Computed values

DD-r²SCAN gives a pair made of a lutetium dopant on a hafnium site and a silicon dopant on a hafnium site in monoclinic HfO2 (minimum-energy configuration at every charge state) (remark: not checked against measurements) a relaxation volume ΔV_rel of the -1 charge state, Fermi energy at the valence band edge of 7.0 Å^3, a relaxation volume (charge state -1, electron reservoir at the CBM) of 5.8 Å^3, a dE_f/dε_∥ ((001) biaxial strain, tension positive, charge state -1, EF = E_VBM) of -28 meV/% and a rate of change of formation energy with axial tensile strain, stress applied along [100] only, charge -1, electron chemical potential at the valence band maximum of -130 meV/%.
HSE gives a pair made of a hafnium dopant on a silicon site and a nitrogen dopant on an oxygen site in low quartz (SiO2) (minimum-energy configuration at every charge state) (remark: not checked against measurements) a relaxation volume ΔV_rel of the +1 charge state, Fermi energy at the valence band edge of 10.6 Å^3 and a relaxation volume (charge state +1, electron reservoir at the CBM) of 27.4 Å^3.
r²SCAN predicts that a manganese dopant on an indium site in zinc-blende InP (minimum-energy configuration at every charge state) has a relaxation volume in charge state 0 of -10.2 Å^3, a minimum dE_f/dε over defect orientations for biaxial tensile strain in the (001) plane, charge state 0 of 26 meV/%, a max. slope of formation energy vs. (001) biaxial tensile strain across orientational variants of the defect, charge 0 of 67 meV/%, a strain sensitivity of the defect formation energy under [110] uniaxial tensile stress, signed minimum over orientations (q = 0) of 13 meV/% and a strain derivative of the defect formation energy for uniaxial stress along [110] (tensile strain positive), charge state 0, maximum over defect orientations of 33 meV/%.
DD-r²SCAN gives a pair made of a silicon antisite on the hafnium site and a silicon antisite on the hafnium site in zircon-type HfSiO4 (minimum-energy configuration at every charge state) (remark: not checked against measurements) a relaxation volume ΔV_rel of the -2 charge state, Fermi energy at the valence band edge of 11.0 Å^3, a relaxation volume (charge state -2, electron reservoir at the CBM) of 3.2 Å^3, a dE_f/dε_∥ ((001) biaxial strain, tension positive, charge state -2, EF = E_VBM) of -146 meV/%, a rate of change of the formation energy with uniaxial-stress tensile strain along [100], q = -2, Fermi energy at the valence band edge, lowest value over orientations of -74 meV/% and a formation energy change per unit tensile strain under [100] uniaxial stress, highest value over orientations, q = -2, EF at the valence band maximum of -64 meV/%.
r²SCAN predicts that a pair made of a sulfur dopant on an arsenic site and a hydrogen interstitial defect in zinc-blende GaAs (F-43m, #216) (minimum-energy configuration at every charge state) has a relaxation volume in charge state 0 of 3.2 Å^3, a formation energy sensitivity to equibiaxial tensile strain in the (001) plane for the defect with charge 0, ∂E_form/∂ε of -17 meV/%, a strain sensitivity of the defect formation energy under [110] uniaxial tensile stress, signed minimum over orientations (q = 0) of -20 meV/% and a strain derivative of the defect formation energy for uniaxial stress along [110] (tensile strain positive), charge state 0, maximum over defect orientations of 3 meV/%.
HSE gives a pair made of a boron dopant on a carbon site and a germanium dopant on a silicon site in 4H-SiC (P63mc, #186) (minimum-energy configuration at every charge state) (remark: the spin is unsure; not checked against measurements) a relaxation volume ΔV_rel of the +1 charge state, Fermi energy at the valence band edge of 7.3 Å^3, a relaxation volume (charge state +1, electron reservoir at the CBM) of 7.7 Å^3, a dE_f/dε_∥ ((001) biaxial strain, tension positive, charge state +1, EF = E_VBM) of -142 meV/%, a rate of change of the formation energy with uniaxial-stress tensile strain along [100], q = +1, Fermi energy at the valence band edge, lowest value over orientations of -64 meV/% and a formation energy change per unit tensile strain under [100] uniaxial stress, highest value over orientations, q = +1, EF at the valence band maximum of -52 meV/%.
HSE gives a pair made of a hafnium dopant on a tin site and a vacancy on the tin sublattice in rutile SnO2 (lowest-energy structure on the migration pathway) (remark: depends on the cell's size; not checked against measurements) a relaxation volume ΔV_rel of the -4 charge state, Fermi energy at the valence band edge of 14.6 Å^3 and a relaxation volume (charge state -4, electron reservoir at the CBM) of -20.6 Å^3.
r²SCAN gives a pair made of a strontium dopant on a hafnium site and a titanium dopant on a hafnium site in HfZrO4 (Pc, #7) (ordered alloy, ground-state structure in each charge state) (remark: the pair may not be bound; not checked against measurements) a relaxation volume ΔV_rel of the -4 charge state, Fermi energy at the valence band edge of 19.9 Å^3 and a relaxation volume (charge state -4, electron reservoir at the CBM) of 11.6 Å^3.